Simulation summary

Compound  Case  Method  Bond-averaged d(Ga–host) for Ga in the surface atomic layer [Å]  Mean Ga–host bond distance with Ga in the 3rd atomic layer [Å]  Average bond length between Ga and its host neighbors in the fifth atomic layer [Å]
bare InP(111)A-(2×2)  neutral Ga atom on In's site, 1.80 nm² supercell  r²SCAN+rVV10  2.35  2.39  2.40